Task: estimate the r2SCAN+rVV10 result for the removal of one surface atom as SiCl2(g) on Si(110):H (one H per top Si atom) after 9.6 nm⁻² of the H is displaced by Cl (1.25 nm² cell) (remark: not checked against measurements; an upper bound).
Answer: minimum removal energy over the sites sampled, any ligands coming from the surface 3.38 eV